DFT results

Cu1 P4 Sn2 Tl1 in I-4 by GGA-PBE (remark: doubtful: it includes the strain energy of another functional's geometry) → E_form 0.0 eV per atom
Pb1 Sn1 Te2 in R-3m by GGA-PBE → volume per atom 34 Å³ per atom